DFT results

With r2SCAN+rVV10, we obtain for Gd2ZnSb4 (space group P-4m2) an average volume per atom of 26.2 A^3/atom.

Calculations on YbAm2NbO6 (space group P21/c) with DFT-r2SCAN (remark: One compound that might be among its lowest competing phases, Yb5Am11O24 (structure by analogy, space group P1, with 40 atoms in its primitive cell), went uncalculated, so the energy above the hull may be too low) yield an energy above the ground-state hull of 0.0 meV atom⁻¹.

Calculations on Fe(TeO3)F (space group P21/c) with r2SCAN+U yield an O 2p electron count per atom (filled states) of 5.1, an occupied O 2p band center relative to the valence band maximum of -2.61 eV, a F 2p electron count per atom (filled states) of 5.7 and an occupied F 2p band center relative to the valence band maximum of -3.67 eV.

With DFT-r2SCAN, we obtain for Sc6C2NSe3 (space group C2/m) a Se 4p electron count per atom (filled states) of 4.7 and an occupied Se 4p band centre relative to EF of -4.26 eV.

Calculations on MnCuZn4 (space group P4/mmm) with DFT-r2SCAN yield an E_f of -0.07 eV per atom.

Calculations on Cs2ReO2S2 (space group C2/c) with r2SCAN+rVV10 yield a magnitude of the Re quadrupole coupling constant of 810 MHz, a highest Re NQR frequency of 235 MHz, an electric field gradient Vzz at O of -3.21 ×10²¹ V/m², an EFG asymmetry (O) of 0.08, a magnitude of the O quadrupole coupling constant of 1.99 MHz and a highest O NQR frequency of 0.595 MHz.

With r2SCAN+rVV10, we obtain for La8Ir3Te4Se (space group R-3m) a total magnetic moment per atom of 0.04 Bohr magnetons per atom.

With DFT-r2SCAN, we obtain for the 193Ir Mössbauer effect in Ir5In2Sn5 (space group I4mm) an average Mössbauer isomer shift (IS) referenced to iridium metal of -0.81 mm/s.